{"compound": "Ir3CuZn4", "space_group": "Cmcm", "method": "LDA", "remark": "doubtful: it includes the strain energy of another functional's geometry", "formation energy from the elements [eV per atom]": -0.2}
{"compound": "Al₂W₃Ti₂Ta", "space_group": "C2, #5", "method": "revTPSS", "remark": "doubtful: it includes the strain energy of another functional's geometry", "formation energy from the elements [eV per atom]": -0.1}